Calculated properties

crystal, case, functional, remark, result
AlBrI* → AlI* + Br* on Al/Sc-terminated Al3Sc(111), -, r2SCAN+rVV10//rev-vdW-DF2, the same calculation in rev-vdW-DF2 missed its lab check, activation barrier from the adsorbed reactant 0.16 eV
wurtzite GaN co-doped with Sr (8.33% of cation sites) and Ge (8.33% of cation sites), "fully relaxed, single Ga40Sr4Ge4N48 SQS", HSE06, this method missed its lab check, calculated band gap (counting any defect levels) 2.37 eV
the gas-phase reaction GeCl2(PMe3) → GeCl2 + PMe3, -, a collision-limit estimate on PBE0-D3(BJ), not checked against measurements, log10 of an upper bound on the high-pressure rate constant in s⁻¹ (200 °C) 4.8; log10 of an upper bound on the high-pressure rate constant in s⁻¹ (300 °C) 7.1; log10 of an upper bound on the high-pressure rate constant in s⁻¹ (400 °C) 8.7
Si vacancy near the interface of HfO2/SiO2 on Si0.75Ge0.25(001) strained to Si, "7.3 Å into the Si0.75Ge0.25 from interface 1, the upper (001) face of Si0.75Ge0.25 against SiO2, at a site bonded to 2 Ge + 2 Si", TASK, one site in one model; a nearby site is lower; a lower state of another sort isn't counted; not converged with the cell's size; the same calculation in HSE06 missed its lab check, effective correlation energy U (charge +1) 0.40 eV; effective correlation energy U (charge 0) 0.49 eV
amorphous SiO2 capped with amorphous Al2O3, O atom (bonded to 3 Al at 1.73 to 1.91 Å; 2.2 Å from the defect's centre; 5.2 Å into the amorphous Al2O3 from the interface) at an O vacancy (charge 0; 4.4 Å into the amorphous Al2O3 from the interface) in a stack, HSE06 ΔSCF, atoms' shifts narrowly missed their lab check; one small model of the interface; includes a wider rearrangement of the stack; atoms move off their sites, core-level O 1s binding-energy shift (relative to the mean line inside the amorphous Al2O3 without the defect) -0.76 eV
oxygen interstitial defect in amorphous In-Ga-Zn oxide of metal composition In:Ga:Zn = 3:1:1, "at a site where it rests at charge 0 as a peroxide ion, with O bonded to In at 2.23 Å, In at 2.26 Å, and O bonded to In at 2.08 Å, Ga at 2.14 Å, Fermi level at the conduction band minimum, against ½O2", HSE06, "a learned potential made the glass; not checked against measurements, and a related check on crystals missed; one site in one model", formation energy (charge 0) 0.52 eV; formation energy (charge -2) 0.09 eV
low-density amorphous InGaZnO4 (4.75 g/cm³), "O atom (bonded to 1 In, 1 Ga and 2 Zn; 3.78 Å from the defect) at an O vacancy holding one H (charge +1; as H on metal; the missing O was bonded to 2 In, 1 Ga and 1 Zn; nearest metals Zn at 2.1 Å, Ga at 2.2 Å, In at 2.6 Å, In at 2.7 Å and Ga at 3.3 Å)", LAK on r2SCAN geometries, such values missed their lab check; a learned potential made the glass, quadrupole coupling C_Q of ¹⁷O -2.68 MHz
amorphous oxide with a metal composition of In:Ga:Zn = 2:1:3, "O atom (bonded to 3 In and 1 Zn; 3.18 Å from the defect) at interstitial H (charge -1; as H on metal; nearest metals Zn at 1.6 Å, Zn at 1.9 Å, Zn at 2.1 Å, Zn at 2.3 Å and Zn at 3.0 Å)", r2SCAN, such values missed their lab check; a learned potential made the glass; usually not the lowest form at this charge, quadrupole coupling C_Q of ¹⁷O 3.28 MHz; field-gradient asymmetry η 0.35
"4H-SiC(0001), with one H on each top Si atom", "etch step (*C)3SiH + H(g) → (*C)2SiH2 + *C• (H• breaking the Si-C back bond, from the Si side), 0.98 nm² cell", HSE06-D3(BJ)//r2SCAN+rVV10, on the hexagonally stacked one of this polytype's two terraces, "calculated gap of the thin slab with its surface states (before the step) 3.44 eV; highest occupied level of the slab (before the step, relative to vacuum) -6.51 eV; lowest unoccupied level of the slab (before the step, relative to vacuum) -3.07 eV; calculated gap of the thin slab with its surface states (at the transition state) 1.57 eV; calculated gap of the thin slab with its surface states (with the products adsorbed) 2.01 eV"
wurtzite GaN co-doped with Mg (25% of cation sites) and Nb (12.5% of cation sites), "fully relaxed, single Ga30Mg12Nb6N48 SQS", PBEsol, the same calculation in r2SCAN+rVV10 missed its lab check, optical permittivity perpendicular to c 6.28; optical permittivity along c 6.60
a free-standing (101) film of 6 cation layers cut from rutile (P42/mnm) TiO2, "at -2% biaxial strain, bare", r2SCAN+rVV10, the same calculation in HSE06 missed its lab check; the k-mesh can miss a band edge, "ionisation energy (from the bulk band edge, mean of both faces) 6.96 eV"
HfO2 (Pca2₁) doped with Ce at 6.25% of the cation sublattice, "ε = +2% (biaxial), (111) film, Hf30Ce2O64 SQS supercell, uniform P reversal, oxygen moving across the cation planes via a Pbcm structure", r2SCAN+rVV10, not checked against measurements, "switching barrier 176.7 meV per formula unit; energy of the reversed state relative to the start, with the dopants left in place -6.1 meV per formula unit; spontaneous polarization (half the charge switched along c) 72.8 μC/cm²; spontaneous polarization (normal to the film) 41.5 μC/cm²"
AbC AcB structure of the antiparallel (AP) bilayer with PtSe2 above HfSe2, "anion positions in capital letters, lowest plane first, strained to remove the lattice mismatch", rev-vdW-DF2, not checked against measurements; sensitive to the choice of valence shells, interlayer spacing between the facing atomic planes 3.018 Å
0.25 ML O(hcp)/Ru(0001)-(2×2), "surface Ru atom (bonded to O and 9 Ru, and to N of the adsorbate; 1.1 Å below the adsorbate-free surface's top heavy atom) beside the adsorbed product of the step SiMe3(NMe2) → SiMe3* + NMe2*, surface coverage 0.99 nm⁻²", RPBE ΔSCF on r2SCAN+rVV10 geometries, "its lab check passed, but had no case like this; the product may have lower forms", "core-level Ru 3d5/2 binding energy (from the Fermi level, calibrated to one measured line) 280.23 eV; core-level Ru 3d5/2 binding-energy shift (relative to the substrate's own line) 0.23 eV"
"dissociative electron ionisation of an isolated SO(OH)2 molecule giving neutral S(OH)2, O⁺ and 2 outgoing electrons", parent molecule: sulfurous acid, B2GP-PLYP-D3(BJ)//ωB97X-D3(BJ), not checked against measurements, thermochemical threshold energy at 0 K 18.51 eV
Br-terminated Si(100)-(2×1) (one Br per dimer atom), "one impact of a neutral 25 eV Ar atom, incident along the normal, on a line that passes 0.93 Å from Br 2.1 Å above the top and 0.70 Å from Si at the top, slab at 0 K", r2SCAN molecular dynamics, "one trajectory, not a mean", "greatest depth of the Ar (below the host's highest atom, negative above it) -2.56 Å; closest approach of the projectile to any Br atom 1.70 Å; closest approach of the projectile to any Si atom 2.87 Å; greatest recoil energy of any of the slab's Si atoms 1.13 eV; greatest recoil energy of any of the slab's Br atoms 11.06 eV"